First-principles data

When an O atom (bonded to 1 In, 1 Ga and 2 Zn; 3.46 Å from the defect) at an O vacancy (charge 0; the missing O was bonded to 1 In, 1 Ga and 1 Zn; nearest metals In at 1.4 Å, Ga at 1.6 Å, Zn at 2.3 Å, Zn at 2.8 Å and Zn at 3.0 Å) in amorphous InGaZnO4 (a-InGaZnO4) is calculated with DFT (r2SCAN) (remark: such values missed their lab check; a learned potential made the glass), the quadrupole coupling C_Q of ¹⁷O is 2.18 MHz and the field-gradient asymmetry η is 0.78.